At the r²SCAN+U level, rhombohedral Ba4Mn3O12Sc (R-3m) shows a field gradient Vzz (Sc) of 1.09 ×10²¹ V/m², a field gradient's asymmetry (Sc) of 0.58, a quadrupole coupling size (Sc) of 5.77 MHz and a highest NQR line (Sc) of 1.19 MHz.

At the r2SCAN level, monoclinic Au4PdSc (C2/m) shows a field gradient Vzz (Sc) of 1.30 ×10²¹ V/m², a field gradient's asymmetry (Sc) of 0.37, a quadrupole coupling size (Sc) of 6.92 MHz, a highest NQR line (Sc) of 1.46 MHz, a field gradient Vzz (Pd) of 14.2 ×10²¹ V/m² and a field gradient's asymmetry (Pd) of 0.03.

At the r2SCAN level, Bi2SnO5 (Pnma) shows a field gradient Vzz (Sn) of 7.67 ×10²¹ V/m² and a field gradient's asymmetry (Sn) of 0.46.

At the r²SCAN+rVV10 level, orthorhombic CaK2PbSb2 (Ibam) shows a field gradient Vzz (K) of -0.46 ×10²¹ V/m², a field gradient's asymmetry (K) of 0.36, a quadrupole coupling size (K) of 0.665 MHz, a highest NQR line (K) of 0.340 MHz, a field gradient Vzz (Ca) of -0.97 ×10²¹ V/m² and a field gradient's asymmetry (Ca) of 0.05.